Calculated properties

- Tl2Cs4O (R-3m): r²SCAN net spin moment 0.10 μB/atom
- YFr3S3 (C2/m): r2SCAN+rVV10 average Fr Bader charge 0.79 e, average Y Bader charge 1.91 e, average S Bader charge -1.43 e
- C6H8ClCuN2 (C2/c): HSE06 calculated minimum direct band gap 2.56 eV, calculated energy gap including spin-orbit interaction 2.55 eV
- VTi3GaSe8 (R3m): r²SCAN local magnetic moment on Ti -0.07 μB, local magnetic moment on V 2.03 μB
- W7V2 (P-3m1): r²SCAN V–W nearest-neighbor distance 2.70 angstrom, distance between nearest tungsten atoms 2.70 angstrom
- InPd9Zr2 (I4mm): r²SCAN Zr–Pd nearest-neighbor distance 2.77 angstrom, distance between nearest palladium atoms 2.81 angstrom, Pd–In nearest-neighbor distance 2.82 angstrom
- Ba2MoO3F4 (Cc): r²SCAN incompressibility 64 GPa
- Ti3Cu2O8 (C2/m): r²SCAN site-averaged Cu spin moment (incl. induced contributions) 1 μB
- Co3Fe5 (Im-3m): r²SCAN reflectance at 450 nm 53 %, reflectance at 550 nm 51 %, reflectance at 633 nm 53 %, reflectance at 650 nm 54 %
- In2PdRu (P4/mmm): r²SCAN interband contribution to ε_2 at 3 eV 9.6, interband contribution to ε_2 at 5 eV 8.1
- Zn5Fe2 (P4/mbm): r²SCAN (remark: metallic, and in good metals electrons carry most of the heat) ratio of bulk to shear moduli (K/G) 1.93, longitudinal wave speed c_L 4.84 km/s, transverse sound velocity 2.68 km/s, average elastic wave velocity v_m 2.98 km/s, Debye temperature 370 K, minimum lattice thermal conductivity 0.98 W m-1 K-1
- GaPdY2 (P21/m): r²SCAN average Bader volume of Y 17.1 Å^3, average Bader volume of Pd 29.8 Å^3, average Bader volume of Ga 28.4 Å^3